| formula | space group | method | calculated band-gap energy [eV] |
|---|---|---|---|
| CsTi2F7 | P4/mmm | r²SCAN+U | 1.82 |